formula; symmetry; case; functional; remark; isotropic ¹³C hyperfine coupling constant [MHz]; ¹³C anisotropic hyperfine parameter b (A∥ = a + 2b) [MHz]
3C-SiC; F-43m; Ir on Si's site, 3C polytype, charge 0, spin 1/2, about Cs symmetry, nucleus: C with 4 Si at 1.88 to 1.89 Å, 4.77 Å from the atom with the most spin, mean of 2 alike, the 3rd highest in isotropic coupling's size of 4 such; r²SCAN on HSE06 geometries; "probably depends on the cell's size; in a test radical the isotropic part was over 25% off the all-electron value"; 12.5; 0.59
cubic diamond (carbon); -; point defect Hg_C, charge 0, spin 1, about C2v symmetry, nucleus: C with 3 C at 1.49 to 1.50 Å and 1 Hg at 1.96 Å, with the most spin, mean of 2 alike; r²SCAN on HSE06 geometries; in a test radical the isotropic part was over 25% off the all-electron value; 46.0; 26.9